Computed values

## theta-Al2O3 (C2/m), vacancy of Al next to interstitial H, charge -1, spin 1/2, on the Al site with 4 O at a mean 1.77 Å, about Cs symmetry, nucleus: Al with 4 O at 1.75 to 1.80 Å, 3.13 Å from the atom with the most spin, mean of 2 alike
PBEsol on HSE06 geometries results
remark: the isotropic part lacks core polarization
isotropic ²⁷Al hyperfine coupling a: -1.30 MHz
axial ²⁷Al hyperfine coupling b (A∥ = a + 2b): 0.50 MHz

## wurtzite AlN (P63mc), Ge on Al's site next to Sc on Al's site, charge 0, spin 1/2, about C1 symmetry, nucleus: Al with 4 N at 1.88 to 1.89 Å, 3.17 Å from the atom with the most spin
DD-PBE0 on HSE06 geometries results
remark: this charge is never the stable one; the isotropic part lacks core polarization
isotropic ²⁷Al hyperfine coupling a: 32.1 MHz
axial ²⁷Al hyperfine coupling b (A∥ = a + 2b): 2.06 MHz